Simulation summary

crystal; space group; system; method; remark; result
α-quartz SiO2; P3221; B on Si's site next to interstitial Cu, charge 0, C1 symmetry, local vibrational mode: the highest of 4, mostly of atoms other than the defect's B, in a phonon gap; HSE06 at r2SCAN's lattice; its lab check passed, but had no case like this; harmonic wavenumber 1041 cm-1
sapphire (Al2O3); -; Al-site Ca neighboring Al-site C, charge 0, C1 symmetry, local vibrational mode: the 3rd highest of 3, mostly of atoms other than the defect's C; PBEsol at r2SCAN's lattice; its lab check passed, but had no case like this; harmonic wavenumber 1057 cm-1
clean Si(111)-2×2 with adatoms; -; band of the wag of SiH2 bonded to Cl and Si (one mode per cell) at the reacting site after the step SiH2Cl2(g) → SiH2Cl* + Cl* (at an adatom and the nearest rest atom (bare Si and bare Si)), 1.5 nm² cell; r2SCAN+rVV10; the product may have lower forms; "harmonic wavenumber 797 cm-1; harmonic wavenumber with D in place of H 600 cm-1"
wurtzite GaN; -; H at an interstitial site neighboring H at an interstitial site, charge 0, C3v symmetry, local vibrational mode: the 2nd highest of 3, mainly a rattling of the whole H2 molecule, 2-fold degenerate; DFT-r2SCAN; -; "harmonic wavenumber 1174 cm-1; harmonic wavenumber (from the fewer displacements used to compare functionals) 1177 cm-1; harmonic wavenumber (D in place of H at both of the defect's H) 857 cm-1"
beta-Si3N4; P63/m; Mg on Si's site next to Ti on Si's site, charge -2, C1 symmetry, local vibrational mode: the 3rd highest of 4, mostly of atoms other than the defect's Mg; PBEsol at r2SCAN's lattice; may lie within the host's longitudinal optical band; harmonic wavenumber 1127 cm-1
AlN(10-10), with one NH2 on each top Al and one H on each top N; -; band of the symmetric N-H stretch of weakly hydrogen-bonded NH2 bonded to Al and Hf (one mode per cell) at the reacting site after the step N-H* + Hf(NEtMe)4 → N-Hf(NEtMe)3* + HNEtMe, 0.9 nm² cell; DFT-PBEsol; the product may have lower forms; harmonic wavenumber 3256 cm-1
hydroxylated monoclinic HfO2(-111), with 2.3 terminal OH and 2.3 bridging OH per nm²; -; band of the O-H stretch of OH bonded to Hf (one mode per cell) at the reacting site before the step O-H* + MoO2Cl2 → O-MoO2Cl* + HCl, 1.3 nm² cell; DFT-PBEsol; such values missed their lab check in r2SCAN+rVV10; harmonic wavenumber 3704 cm-1
otherwise H-passivated (110) surface of Ge; -; band of the bend of GeH bonded to three Ge (4 modes per cell) at the reacting site before the step Si2H6(g) → Si2H5* + H* (at two bonded surface atoms (bare Ge and bare Ge)), 1.4 nm² surface cell; r2SCAN+rVV10; -; "harmonic wavenumber (intensity-weighted mean) 574 cm-1; harmonic wavenumber with D in place of H 410 cm-1"
H-saturated Si0.5Ge0.5(100)-(2×1) with one H per dimerized surface atom; -; band of the bend of SiH bonded to three Ge (2 modes per cell) at the reacting site after the step Si-H* + Hf(NMe2)4 → Si-Hf(NMe2)3* + HNMe2, 1.2 nm² surface cell; DFT-PBEsol; "one random arrangement of the alloy; the product may have lower forms"; harmonic wavenumber (intensity-weighted mean) 574 cm-1
hydroxylated m-ZrO2(-111) with 4.5 bridging OH/nm²; -; band of the O-H stretch of OH bonded to Hf and Zr (one mode per cell) at the reacting site after the step O-H* + HfCl4 → O-HfCl3* + HCl, 1.3 nm² surface cell; DFT-PBEsol; "such values missed their lab check in r2SCAN+rVV10; the product may have lower forms"; harmonic wavenumber 3676 cm-1
4H-SiC; P6_3mc, No. 186; interstitial C neighboring Si-site B, 4H polytype, charge -1, Cs symmetry, local vibrational mode: the 2nd highest of 3; PBEsol at r2SCAN's lattice; -; harmonic wavenumber 1054 cm-1